First-principles data

germanium (100) surface (2×1) whose dimers each carry one hydrogen atom and one SH group, with all the groups on the same side of the row, surface Ge atom (bonded to S and 3 Ge; 2.1 Å below the surface's top heavy atom; one of 4 alike) by r2SCAN+rVV10 -> bonded Ge–S distance 2.24 Å, d_min(Ge–Ge) 2.45 Å, longest Ge–Ge bond length 2.51 Å